PET-OMat-S+D3(BJ) (machine-learned potential) run on Hg₅SeTe₄ [Cm, No. 8], +1% biaxial strain in the (001) plane finished: energy relative to the unstrained cell = 1.007 meV/atom, mean in-plane stress, positive in tension = 0.465 GPa
PET-OMat-S (machine-learned potential) run on Ru₂Ni₂CuAl₅ [P2/m, No. 10], -2.4% uniaxial strain along [001] finished: energy relative to the unstrained cell = 4.020 meV/atom, uniaxial stress, positive in tension = -4.138 GPa
DFT (PBEsol) run on GaAl₂As₃ [P3m1, No. 156], -1% biaxial strain in the (11-20) plane finished: energy relative to the unstrained cell = 2.163 meV/atom, mean in-plane stress, positive in tension = -1.507 GPa
DFT (PBEsol) run on Si₅C₃Ge₂ [I4̄m2, No. 119], +1.6% biaxial strain in the (001) plane (remark: doubtful) finished: energy relative to the unstrained cell = 4.022 meV/atom
DFT (PBEsol) run on Sr₂ScNbO₆ [I4/m, No. 87], +1.5% uniaxial strain along [100] finished: energy relative to the unstrained cell = 1.761 meV/atom, uniaxial stress, positive in tension = 3.114 GPa
DFT-LDA run on HfSSe [P3m1, No. 156], +4.5% shear strain between [1-100] and [0001] finished: energy relative to the unstrained cell = 2.078 meV/atom, shear stress = 0.699 GPa
PET-OMat-S (machine-learned potential) run on TaNbCN [R3m, No. 160], +2% biaxial strain in the (10-10) plane, other dimensions held finished: energy relative to the unstrained cell = 17.61 meV/atom, mean in-plane stress, positive in tension = 11.85 GPa
rev-vdW-DF2 run on PbSnO2 [P4mm], +3.6% biaxial strain in the (001) plane, other dimensions held finished: energy relative to the unstrained cell = 20.45 meV/atom, mean in-plane stress, positive in tension = 4.656 GPa
PET-OMat-S (machine-learned potential) run on Cu4Al3 [C2/m], +1% biaxial strain in the (001) plane finished: energy relative to the unstrained cell = 1.024 meV/atom, mean in-plane stress, positive in tension = 1.230 GPa
DFT (PBEsol) run on low cristobalite (SiO₂), +1.5% biaxial strain in the (001) plane, other dimensions held finished: energy relative to the unstrained cell = 0.727 meV/atom, mean in-plane stress, positive in tension = 0.817 GPa
PET-OMAD-S (machine-learned potential) run on ScIn₃Al₂N₆ [Cm, No. 8], +3.6% shear strain between [100] and [010] finished: energy relative to the unstrained cell = 3.082 meV/atom, shear stress = 2.041 GPa
r2SCAN meta-GGA run on PtCuAsS2 [Cmc21], -1.2% uniaxial strain along [010] finished: energy relative to the unstrained cell = 0.942 meV/atom, uniaxial stress, positive in tension = -1.493 GPa
DFT (PBE) run on GeSi₂N₄ [Cc, No. 9], +1.6% uniaxial strain along [100], other dimensions held (remark: doubtful) finished: energy relative to the unstrained cell = 2.618 meV/atom
MEAM (force field) run on MnCoNi₂ [Pmmm, No. 47], -2.4% biaxial strain in the (001) plane, other dimensions held (remark: not the ground state) finished: energy relative to the unstrained cell = 18.81 meV/atom, mean in-plane stress, positive in tension = -11.79 GPa
SevenNet-l3i5 (machine-learned potential) run on NiAuSn₈ [C222, No. 21], +2.4% biaxial strain in the (100) plane finished: energy relative to the unstrained cell = 3.950 meV/atom, mean in-plane stress, positive in tension = 1.036 GPa
PET-OMat-S (machine-learned potential) run on NbTiV₂Si₄ [Pmmm, No. 47], +2% biaxial strain in the (010) plane finished: energy relative to the unstrained cell = 9.845 meV/atom, mean in-plane stress, positive in tension = 5.324 GPa
SevenNet-0 (machine-learned potential) run on quartz-type GaPO₄, -2.4% biaxial strain in the (0001) plane finished: energy relative to the unstrained cell = 3.310 meV/atom, mean in-plane stress, positive in tension = -1.685 GPa
DFT (PBE) run on ZnAl6SiN8 [Pm], +0.75% biaxial strain in the (010) plane finished: energy relative to the unstrained cell = 1.432 meV/atom, mean in-plane stress, positive in tension = 2.876 GPa
DFT (PBEsol) run on Fe₂GeS₂Se [Pc, No. 7], -2.4% uniaxial strain along [001], other dimensions held finished: energy relative to the unstrained cell = 8.530 meV/atom, uniaxial stress, positive in tension = -8.170 GPa
PET-OMat-S (machine-learned potential) run on Si₂CGe [P4̄m2, No. 115], -1% biaxial strain in the (001) plane finished: energy relative to the unstrained cell = 1.329 meV/atom, mean in-plane stress, positive in tension = -1.408 GPa
SCAN run on zinc-blende SiGe [F-43m], +2.4% biaxial strain in the (110) plane finished: energy relative to the unstrained cell = 14.68 meV/atom, mean in-plane stress, positive in tension = 4.476 GPa
PET-OMAD-S (machine-learned potential) run on Ba2ZrTiO6 [P4/mmm], -1% uniaxial strain along [110] finished: energy relative to the unstrained cell = 1.135 meV/atom, uniaxial stress, positive in tension = -2.718 GPa
DFT (PBEsol) run on AgCuS [Cmcm], +3% biaxial strain in the (001) plane, other dimensions held (remark: doubtful: it relaxed to a cell whose proportions differ from the given one's by over 8%) finished: energy relative to the unstrained cell = 17.28 meV/atom, mean in-plane stress, positive in tension = 4.980 GPa
MEAM (force field) run on Pt₃Fe [Cmmm, No. 65], +4.5% biaxial strain in the (001) plane, other dimensions held finished: energy relative to the unstrained cell = 85.78 meV/atom, mean in-plane stress, positive in tension = 18.81 GPa